Computed values

When Fe_In-H complex near the a-HfO2/a-In2O3 interface (3.0 Å into the a-In2O3 from interface 1) is calculated with DFT-HSE06 (remark: one site in one model; includes a wider rearrangement of the stack; not checked against measurements), the binding energy (positive if bound) relative to interstitial H 4.9 Å into the amorphous In2O3 (Fermi level at the VBM of amorphous In2O3) is -0.19 eV and the binding energy (positive if bound) relative to interstitial H 4.9 Å into the amorphous In2O3 (Fermi level at mid-gap of amorphous In2O3) is -0.19 eV.